DFT results

PBE+D3(BJ) predicts that an atomically thin sheet of InGaSeTe in P3m1 (3 layers) (remark: doubtful) has an E_vac − E_CBM of 4.6 eV.